Within optB88-vdW, the Ba-Sr-Ca-Mg compound BaSr2Ca3Mg6 (space group C2/m, no. 12) (remark: doubtful: it includes the strain energy of another functional's geometry) is found to have a mixing energy relative to BaCaMg2 and SrCaMg2 in the P4/mmm structure of 1.681 meV/atom.